Computed values

Calculations on Te_S⁰ in Cd4SSe2Te (Amm2, orthorhombic) (cell size N_atoms = 32) with DFT-LDA yield a theoretical occupied-unoccupied gap of 0.088 eV.
Calculations on C substituting for N (site 2 of 4) in Ga5Al3N4P4 (R3m) (1 in 12) with HSE06 hybrid DFT yield a theoretical occupied-unoccupied gap of 0.000 eV.